Computed values

Task: estimate the HSE06 result for Na substituting for Al in AlSb in F-43m (1 in 16) (remark: doubtful).
Answer: net spin moment of the cell 0.250 μB and largest spin moment on one atom 0.028 μB

Task: estimate the r²SCAN result for the La5NS4(100) surface in R-3m (13.6-Å-thick slab).
Answer: mean distance to the nearest neighbour 2.755 Å, distance between the film's outermost nuclei 13.34 Å and shortest distance between two atoms 2.399 Å

Q: What does HSE06 give for the Zn2CuTa(110) surface in P4/mmm (3.9-Å-thick slab)?
A: The density of states within about 0.2 eV of the Fermi level is 0.293 states/eV per atom.

Q: What does PBEsol give for the TaBa2N3(001) surface in C2/c (6.6-Å-thick slab)?
A: The theoretical smallest direct gap is 1.815 eV.

Task: estimate the vdW-DF3-opt2 result for the TiSrN2(100) surface in P4/nmm (13.5-Å-thick slab).
Answer: ionization potential 3.75 eV

Task: estimate the r²SCAN result for the Cu5Co2(100) surface in C2/m (12.3-Å-thick slab).
Answer: surface energy 1.96 J/m²

Q: What does PET-OMat-S (machine-learned potential) give for Ti4C3Bi in P6_3/mmc?
A: The bulk modulus is 147 GPa.

Q: What does mBEEF give for Cu3AsSe4 in Pmm2?
A: The theoretical band gap is 0.00 eV.
Experiment gives Cu3AsSe4 (I-42m) a band gap of 0.88 eV (298 K).